{"compound": "gaseous TeMe(SiH3)", "system": "name: methyl(silyl)tellurium", "method": "ωB97X-D3(BJ)", "r(Te-C) [Å]": 2.140, "r(Te-Si) [Å]": 2.458, "C–Te–Si angle [degrees]": 93}